{"formula": "tetragonal RuPb2", "sg": "P4/mmm", "xc": "MACE-MPA-0 (machine-learned potential)", "K_0 [GPa]": 55}
{"formula": "Pb3FeNb2O9", "sg": "P-3m1", "case": "on the lattice of Ba3FeNb2O9", "xc": "HSE", "net magnetic moment μ [μB/atom]": 0.27}
{"formula": "tetragonal Y2NiZn", "sg": "P4/mmm", "xc": "HSE", "remark": "without LO-TO splitting", "ω_max(Γ) [cm-1]": 173}
{"formula": "cubic Cu4P6N12O", "sg": "I-43m", "xc": "PET-OMat-S (machine-learned potential)", "Hill shear modulus [GPa]": 54.31, "Young's modulus (Voigt–Reuss–Hill average) [GPa]": 144.6, "elastic stiffness c11 [GPa]": 200.4, "elastic stiffness c12 [GPa]": 114.5, "elastic stiffness c44 [GPa]": 63.53, "polycrystalline Poisson's ratio ν (Hill average)": 0.332}
{"formula": "tetragonal MnCu4Al5", "sg": "P4/mmm", "case": "under biaxial strain of -1.5% in the (100) plane", "xc": "r²SCAN", "spin polarisation near the Fermi level [%]": -10.28, "maximum local spin moment [Bohr magnetons]": 2.515}
{"formula": "trigonal Fr3HBr2", "sg": "P-3m1", "xc": "PET-MAD-S 1.6+D3(BJ) (machine-learned potential)", "remark": "without LO-TO splitting", "ω_max(Γ) [cm-1]": 421}
{"formula": "tetragonal WIr2Co", "sg": "I4/mmm", "xc": "GGA-PBEsol", "formation energy from the elements [eV/atom]": -0.22}
{"formula": "monoclinic ordered In0.5Ga0.5P0.5As0.25Sb0.25", "sg": "C2", "xc": "PBEsol+D3", "remark": "doubtful: it includes the strain energy of another functional's geometry", "formation energy from the elements [eV/atom]": -0.21}
{"formula": "orthorhombic Ba5Bi4", "sg": "Cmce", "xc": "r²SCAN", "calculated VBM–CBM gap [eV]": 0.26}
{"formula": "orthorhombic HfWTi2Si4", "sg": "Pmm2", "case": "external pressure of 6 GPa", "xc": "HSE", "calculated VBM–CBM gap [eV]": 0.00}
{"formula": "hexagonal LiBa2AuAs2", "sg": "P-6m2", "xc": "PET-OMAD-S (machine-learned potential)", "Hill shear modulus [GPa]": 29.04, "Young's modulus (Voigt–Reuss–Hill average) [GPa]": 72.02, "elastic stiffness c11 [GPa]": 97.29, "elastic stiffness c12 [GPa]": 28.50, "elastic stiffness c13 [GPa]": 27.52, "elastic stiffness c33 [GPa]": 62.67}
{"formula": "orthorhombic Be2CuScTe4", "sg": "Fmm2", "xc": "WC", "calculated VBM–CBM gap [eV]": 1.02}